Computed values

| Crystal | Case | Theory | Remark | Result |
|---|---|---|---|---|
| Ni(C<sub>2</sub>H<sub>5</sub>)Cl adsorbed on the Ni (111) facet | - | RPBE//rev-vdW-DF2 | the same calculation in rev-vdW-DF2 missed its lab check | formation energy (against Ni(s), CH4(g), HCl(g) and H2(g)) 1.64 eV |
| bare Ru(0001) | C atom (bonded to 2 C and N, and to Ru of the surface; C-C 1.42 to 1.44 Å, C-N 1.42 Å, C-surface Ru 2.35 Å) of intact adsorbed benzotriazole, coverage 0.99 per nm² | RPBE ΔSCF on r2SCAN+rVV10 geometries | not checked against measurements | core-level C 1s binding-energy shift (relative to C bonded to N and 2 C in gaseous benzotriazole, 1.36, 1.39 and 1.41 Å from its heavy neighbours, after adding the adsorbate-free surface's work function) -1.29 eV |
| electron-impact fragmentation of SeO(OH) gas into the cation Se(OH)⁺ and the atomic anion O⁻ | - | PBE0-D3(BJ)//ωB97X-D3(BJ) | not checked against measurements | thermochemical threshold energy at 0 K 11.84 eV |
| hexagonal gallium mononitride | Pd<sub>Ga</sub> center, spin magnetic moments of 3 and 2 μB in charge states 0 and -1, respectively | HISS | - | mass-weighted displacement ΔQ between the charge states (0/-1) 1.13 amu^½ Å; largest displacement of an atom between the charge states (0/-1) 0.16 Å |